Simulation summary

hexagonal La2O3, O(i)–O(i), charge -1, spin 1/2, about C1 symmetry, nucleus: La with 7 O at 2.34 to 2.75 Å, 4.83 Å from the atom with the most spin by r2SCAN on HSE06 geometries (remark: this charge is never the stable one; the isotropic part lacks core polarization) → A_iso(¹³⁹La) 41.7 MHz, ¹³⁹La dipolar hyperfine term A_dip (A∥ = A_iso + 2A_dip) 7.85 MHz